First-principles data

| compound | space group | case | theory | result |
|---|---|---|---|---|
| ordered Mg$_{0.8}$Cd$_{0.2}$S | R3m, no. 160 | - | MACE-MPA-0 (machine-learned potential) | stiffness matrix element C44 15.84 GPa; polycrystalline Poisson's ratio ν (Hill average) 0.351; longitudinal sound velocity v$_l$ (polycrystalline) 5.564 km s⁻¹; S-wave velocity of the polycrystalline material 2.662 km s⁻¹; Debye temperature Θ$_D$ from the average sound velocity 309.8 K |
| ZnCdCl$_2$Br$_2$ | Cm, no. 8 | two-dimensional crystal, number of layers: 2 | SCAN | electron affinity 3.62 eV |
| PdSe2 | Pa-3 | (001) surface, 12.5 Å film | optB86b-vdW | near-Fermi-level density of states (DOS, window half-width ≈ 0.2 eV) 0.462 states/eV per atom |
| β-MoB | - | neutral B-site vacancy (V$_\text{B}$), supercell size: 28 atoms, chemical potential limit: Mo-rich | GGA-PBEsol | formation energy 0.13 eV |